Ag2 K1 P1 S4 [I-42m]
functional: SCAN
theoretical lowest direct band-gap energy E_dir: 2.266 eV

ordered Sc0.5Al0.5N [R-3m]
functional: MS2
theoretical lowest direct band-gap energy E_dir: 2.971 eV

H2 Hg1 O4 Si1 [Pm]
functional: GW (G0W0 from PBEsol)
theoretical lowest direct band-gap energy E_dir: 2.536 eV

gold(I) bromide, 2D sheet, +1% biaxial strain in its plane
functional: PBE0@PBE
theoretical lowest direct band-gap energy E_dir: 3.869 eV